Calculated properties

InGaZnO₄ quenched into the amorphous state at 270 K ps⁻¹, Zn atom (bonded to 4 O; 3.25 Å from the defect) at interstitial H (charge -1; as H on metal; nearest metals Zn at 1.6 Å, In at 1.9 Å, Zn at 2.9 Å, In at 3.1 Å and Ga at 3.2 Å) by r2SCAN meta-GGA (remark: not checked against measurements; a learned potential made the glass; usually not the lowest form at this charge; without the cell's charged background, about 0.2 eV higher per unit of positive charge; with the core hole its sign may differ) => initial-state Zn 1s core-level shift (CLS) from the mean Zn binding energy in the defect-free film 0.22 eV, initial-state contribution to the Zn 1s binding energy shift, referenced to the same atom with no defect present 0.23 eV